DFT results

At the DFT (r2SCAN) level, Ti4CuGa5 [P4/m] shows a states at the Fermi level of 0.59 per eV per atom.
According to r²SCAN+rVV10, C10H4Cl4N2O2 [C2/c] has a mean electron mass of 4.90 electron masses.
At the hybrid DFT (HSE06) level, CaPo [Fm-3m] shows a calculated least direct gap of 2.48 eV, a calculated band gap with spin-orbit coupling of 1.21 eV and a calculated least direct gap with spin-orbit coupling of 1.64 eV.
At the r²SCAN+U level, CaLaFe2O6 [Pmn2_1] shows an electrons per atom (filled shells, La 5d) of 1.2, a band centre from the Fermi level (filled shells, La 5d) of -3.63 eV, an electrons per atom (filled shells, La 4f) of 0.2, a band centre from the Fermi level (filled shells, La 4f) of -2.66 eV, an electrons per atom (filled shells, Fe 3d) of 5.6 and a band centre from the Fermi level (filled shells, Fe 3d) of -6.45 eV.
According to r²SCAN+rVV10, BaSrBi4 [Pm] has an electrons per atom (filled shells, Ba 5p) of 6.0, a band centre from the Fermi level (filled shells, Ba 5p) of -14.12 eV, an electrons per atom (filled shells, Bi 6s) of 1.9, a band centre from the Fermi level (filled shells, Bi 6s) of -10.96 eV, an electrons per atom (filled shells, Bi 6p) of 3.7 and a band centre from the Fermi level (filled shells, Bi 6p) of -2.50 eV.
According to hybrid DFT (HSE06), Ni2RhCu [Pmmm] has a calculated band gap of 0.0 eV.
According to DFT (r2SCAN), Ru2Ir [Cm] has a plasma frequency of 7.59 eV, a rms Fermi velocity of 6.22 ×10⁵ m/s, a resistivity times mean free path of 5.62 ×10⁻¹⁶ Ω m², a lowest plasma frequency of 6.94 eV, a highest plasma frequency of 8.04 eV and a resistivity times mean free path along best axis of 5.05 ×10⁻¹⁶ Ω m².
According to DFT (r2SCAN), Zr3Tc2Al [P4/mmm] has a mean Bader basin volume (Zr) of 14.6 Å³, a mean Bader basin volume (Tc) of 22.6 Å³ and a mean Bader basin volume (Al) of 20.4 Å³.
At the DFT (r2SCAN) level, Ta4Ru5Al [P4/mmm] shows a net spin moment (with spin-orbit coupling) of 0.71 μB per formula unit.
At the r²SCAN+rVV10 level, Al4SnSe7 [Pmn21] shows a mean electron mass of 0.79 electron masses.
At the DFT (r2SCAN) level, Sc2InSn3 [I4_1/amd] shows an elastic constant (C11) of 128 GPa, an elastic constant (C12) of 68.9 GPa, an elastic constant (C13) of 32.8 GPa, an elastic constant (C33) of 113 GPa, an elastic constant (C44) of 36.7 GPa and an elastic constant (C66) of 68.2 GPa.
At the r²SCAN+rVV10 level, Ni5CoSe12 [C2/m] shows an energy of formation of -0.3 eV per atom.